* dissociation of adsorbed CH₃CHCHC into CH₂CHCHC* and H* on Si-terminated Mo₃Si(110): harmonic transition-state theory on RPBE//rev-vdW-DF2 base-10 logarithm of the forward reaction rate constant in s⁻¹ at 200 °C -0.4, base-10 logarithm of the forward reaction rate constant in s⁻¹ at 300 °C 1.8, base-10 logarithm of the forward reaction rate constant in s⁻¹ at 400 °C 3.4, log10 of the site-normalized backward rate constant in s⁻¹ at unit coverages, 300 °C 7.1
* cleavage of SiF₂N(CH₃)₂* into N(CH₃)₂* and SiF₂* on MnP-type RhSi(011) terminated by Si (axis convention b < a < c): harmonic transition-state theory on rev-vdW-DF2 (remark: this method missed its lab check on barriers) base-10 logarithm of the forward reaction rate constant in s⁻¹ at 200 °C 8.1, base-10 logarithm of the forward reaction rate constant in s⁻¹ at 300 °C 9.1, base-10 logarithm of the forward reaction rate constant in s⁻¹ at 400 °C 9.7, log10 of the site-normalized backward rate constant in s⁻¹ at unit coverages, 300 °C 10.7
* the reaction CNC(CH3)NC* → CH3CNC* + CN* on Rh(111): harmonic transition-state theory on r²SCAN+rVV10//rev-vdW-DF2 (remark: the same calculation in rev-vdW-DF2 missed its lab check on barriers; the slab's lower magnetic state isn't used) base-10 logarithm of the forward reaction rate constant in s⁻¹ at 200 °C -6.6, base-10 logarithm of the forward reaction rate constant in s⁻¹ at 300 °C -3.2, base-10 logarithm of the forward reaction rate constant in s⁻¹ at 400 °C -0.8, log10 of the site-normalized backward rate constant in s⁻¹ at unit coverages, 300 °C 5.3
* the reaction AlH2(N(CH3)3)* → AlH(N(CH3)3)* + H* on Al/Rh-terminated RhAl(110): harmonic transition-state theory on rev-vdW-DF2 (remark: this method missed its lab check on barriers) base-10 logarithm of the forward reaction rate constant in s⁻¹ at 200 °C 12.7, base-10 logarithm of the forward reaction rate constant in s⁻¹ at 300 °C 12.8, base-10 logarithm of the forward reaction rate constant in s⁻¹ at 400 °C 12.9, log10 of the site-normalized backward rate constant in s⁻¹ at unit coverages, 300 °C 11.4
* cyclo[CH(O)CHCHCHCHCH](ads) + O(ads) → cyclo[CCH(O)CHCHCHCH](ads) + OH(ads) on Ru(101̄1): harmonic transition-state theory on rev-vdW-DF2 (remark: this method missed its lab check on barriers) 200 °C forward rate constant per site at unit coverages, log10(k/s⁻¹) -2.7, 300 °C forward rate constant per site at unit coverages, log10(k/s⁻¹) 0.0, 400 °C forward rate constant per site at unit coverages, log10(k/s⁻¹) 2.0, log10 of the site-normalized backward rate constant in s⁻¹ at unit coverages, 300 °C 5.4
* reaction H₂O* + Br* → HBr* + OH* on Mo(110) precovered with 6.2 Br per nm², 1.12 nm² cell: harmonic transition-state theory on RPBE//rev-vdW-DF2 (remark: the barrier may be too high, as the path starts above the reactants' lowest state; the saddle is mainly another motion than the bond's breaking) 200 °C forward rate constant per site at unit coverages, log10(k/s⁻¹) -5.6, 300 °C forward rate constant per site at unit coverages, log10(k/s⁻¹) -2.7, 400 °C forward rate constant per site at unit coverages, log10(k/s⁻¹) -0.6, log10 of the site-normalized backward rate constant in s⁻¹ at unit coverages, 300 °C 6.4
* CCC* dissociation into C2* and C* on the Al/Ir-terminated IrAl(110) surface: harmonic transition-state theory on RPBE//rev-vdW-DF2 base-10 logarithm of the forward reaction rate constant in s⁻¹ at 200 °C -1.7, base-10 logarithm of the forward reaction rate constant in s⁻¹ at 300 °C 0.8, base-10 logarithm of the forward reaction rate constant in s⁻¹ at 400 °C 2.6, log10 of the site-normalized backward rate constant in s⁻¹ at unit coverages, 300 °C 2.4
* Langmuir–Hinshelwood step TiBr₂* + H* → TiBr* + HBr* on the Al-terminated (110) face of γ-TiAl: harmonic transition-state theory on r²SCAN+rVV10//rev-vdW-DF2 (remark: the same calculation in rev-vdW-DF2 missed its lab check on barriers; the energy of spin polarization is rev-vdW-DF2's; the slab's lower magnetic state isn't used) 200 °C forward rate constant per site at unit coverages, log10(k/s⁻¹) -15.0, 300 °C forward rate constant per site at unit coverages, log10(k/s⁻¹) -10.1, 400 °C forward rate constant per site at unit coverages, log10(k/s⁻¹) -6.6, log10 of the site-normalized backward rate constant in s⁻¹ at unit coverages, 300 °C 12.1
* reaction Mo(CO)6* → Mo(CO)5* + CO* on Si-terminated tetragonal MoSi2(112) precovered with 2.4 Cl per nm², 1.65 nm² cell: harmonic transition-state theory on RPBE//rev-vdW-DF2 (remark: the reactant is unbound in this method, so this means little) base-10 logarithm of the forward reaction rate constant in s⁻¹ at 200 °C -6.6, base-10 logarithm of the forward reaction rate constant in s⁻¹ at 300 °C -3.6, base-10 logarithm of the forward reaction rate constant in s⁻¹ at 400 °C -1.5
* CCHCCHC(ads) → CCHC(ads) + CHC(ads) on Ni(111): harmonic transition-state theory on RPBE//rev-vdW-DF2 base-10 logarithm of the forward reaction rate constant in s⁻¹ at 200 °C -2.2, base-10 logarithm of the forward reaction rate constant in s⁻¹ at 300 °C 0.6, base-10 logarithm of the forward reaction rate constant in s⁻¹ at 400 °C 2.6, log10 of the site-normalized backward rate constant in s⁻¹ at unit coverages, 300 °C 4.1
* elementary step *CH₂ → *CH + *H on the Si/Ti-terminated (131) facet of TiSi₂ (C54 structure, a < b < c): harmonic transition-state theory on RPBE//rev-vdW-DF2 base-10 logarithm of the forward reaction rate constant in s⁻¹ at 200 °C 5.4, base-10 logarithm of the forward reaction rate constant in s⁻¹ at 300 °C 6.7, base-10 logarithm of the forward reaction rate constant in s⁻¹ at 400 °C 7.7, log10 of the site-normalized backward rate constant in s⁻¹ at unit coverages, 300 °C 8.4
* bond-breaking step that turns adsorbed AlHCl₂ into adsorbed AlHCl plus chlorine adatom on Al/Sc-terminated Al₃Sc(111): harmonic transition-state theory on RPBE//rev-vdW-DF2 base-10 logarithm of the forward reaction rate constant in s⁻¹ at 200 °C 11.3, base-10 logarithm of the forward reaction rate constant in s⁻¹ at 300 °C 11.5, base-10 logarithm of the forward reaction rate constant in s⁻¹ at 400 °C 11.6, log10 of the site-normalized backward rate constant in s⁻¹ at unit coverages, 300 °C 9.4, log10 of the probability of reaction per surface impingement from the gas at 300 °C 0.0